oxygen-vacancy–fluorine complex near the interface of an amorphous HfO<sub>2</sub> film on amorphous Al<sub>2</sub>O<sub>3</sub>, a-HfO<sub>2</sub> side of interface 1, d = 1.9 Å
functional: HISS
remark: one site in one model; shallow levels aren't counted; a nearby site is lower; a lower state of another sort isn't counted
stable charge with the Fermi level at the VBM of amorphous HfO2: 1 e
stable charge with the Fermi level at the CBM of amorphous HfO2: -1 e

O vacancy with 2 added H atoms near the amorphous HfO<sub>2</sub>/amorphous SiO<sub>2</sub> interface, a-SiO<sub>2</sub> side of interface 1, d = 0.8 Å
functional: HSE06 hybrid DFT
remark: one site in one model; shallow levels aren't counted; the passivant doesn't stay bonded at the defect
stable charge with the Fermi level at the VBM of amorphous HfO2: 4 e
stable charge with the Fermi level at the CBM of amorphous HfO2: 0.00 e